Calculated properties

- Al₃Cu₂ (space group P3̄m1, no. 164), freestanding (101̄0) thin film (t = 1.84 nm), 16 atomic layers, Al-terminated on both sides, T = 300 K, transport along [12̄10], projected onto atomic spheres: r2SCAN meta-GGA proportion of the total ballistic conductance G_bal in atomic plane 7 from the top (a plane of aluminum) 1.6 %, proportion of the total ballistic conductance G_bal on the Al and Cu atoms of plane 8 from the top 7.0 %
- zirconium disilicide (space group Cmcm, no. 63), freestanding (001) thin film (t = 1.83 nm), 10 atomic layers thick, [100] transport at 300 K, states projected onto atom-centered spheres: r2SCAN meta-GGA proportion of the total ballistic conductance G_bal on the Zr and Si atoms of plane 1 from the top 11.6 %, proportion of the total ballistic conductance G_bal on the Zr and Si atoms of plane 2 from the top 11.1 %, proportion of the total ballistic conductance G_bal on the Zr and Si atoms of plane 3 from the top 9.2 %, proportion of the total ballistic conductance G_bal on the Zr and Si atoms of plane 4 from the top 9.0 %, proportion of the total ballistic conductance G_bal on the Zr and Si atoms of plane 5 from the top 9.1 %
- tantalum mononitride (space group Fm3̄m, no. 225), freestanding (100) thin film (t = 0.88 nm), 4 atomic layers thick, [011] transport at 300 K, states projected onto atom-centered spheres: r2SCAN meta-GGA proportion of the total ballistic conductance G_bal on the Ta and N atoms of plane 1 from the top 23.9 %, proportion of the total ballistic conductance G_bal on the Ta and N atoms of plane 2 from the top 26.1 %
- cobalt monosilicide (space group P2₁3, no. 198), freestanding (110) thin film (t = 0.62 nm), 12 atomic layers, Si-terminated on both faces and cut 0.58 Å above the next Co/Si layer, ordered Cl adlayer of 3.7 atoms/nm² on the top face, 300 K, current along [001], projected onto atomic spheres: r2SCAN meta-GGA (remark: magnetic here, unlike the bulk, perhaps spuriously; functionals differ widely on its moments; very sensitive to the Fermi level) ballistic conductance projected onto the Cl adsorbate, normalized to the total 1.0 %, proportion of the total ballistic conductance G_bal in atomic plane 1 from the top (a plane of silicon) 1.0 %, proportion of the total ballistic conductance G_bal on the Co and Si atoms of plane 2 from the top 12.6 %, proportion of the total ballistic conductance G_bal in atomic plane 3 from the top (a plane of cobalt) 26.5 %, proportion of the total ballistic conductance G_bal in atomic plane 4 from the top (a plane of cobalt) 13.2 %, proportion of the total ballistic conductance G_bal on the Co and Si atoms of plane 5 from the top 9.4 %
- tantalum phosphide (space group I4₁md, no. 109), freestanding (112) thin film (t = 3.04 nm), thickness: 28 atomic layers, faces: nonequivalent, top termination: Ta, T: 300 K, current direction: [11̄0], projection: atomic spheres: r2SCAN meta-GGA (remark: magnetic here, unlike the bulk, perhaps spuriously; functionals differ widely on its moments) proportion of the total ballistic conductance G_bal in atomic plane 1 from the top (a plane of tantalum) 21.7 %, proportion of the total ballistic conductance G_bal in atomic plane 2 from the top (a plane of phosphorus) 1.4 %, proportion of the total ballistic conductance G_bal in atomic plane 3 from the top (a plane of tantalum) 8.3 %, proportion of the total ballistic conductance G_bal in atomic plane 4 from the top (a plane of phosphorus) 0.7 %, proportion of the total ballistic conductance G_bal in atomic plane 5 from the top (a plane of tantalum) 5.9 %, proportion of the total ballistic conductance G_bal in atomic plane 6 from the top (a plane of phosphorus) 0.5 %
- hafnium disilicide (space group Cmcm, no. 63), freestanding (010) thin film (t = 3.16 nm), 21-atomic-layer slab, Si-terminated on both sides, unrelaxed spacing of 2.10 Å to the subsurface Hf layer, T = 300 K, transport along [001], projected onto atomic spheres: r2SCAN meta-GGA proportion of the total ballistic conductance G_bal in atomic plane 1 from the top (a plane of silicon) 11.3 %, proportion of the total ballistic conductance G_bal in atomic plane 2 from the top (a plane of hafnium) 10.5 %, proportion of the total ballistic conductance G_bal in atomic plane 3 from the top (a plane of silicon) 1.8 %, proportion of the total ballistic conductance G_bal in atomic plane 4 from the top (a plane of silicon) 1.5 %, proportion of the total ballistic conductance G_bal in atomic plane 5 from the top (a plane of hafnium) 6.1 %, proportion of the total ballistic conductance G_bal in atomic plane 6 from the top (a plane of silicon) 2.3 %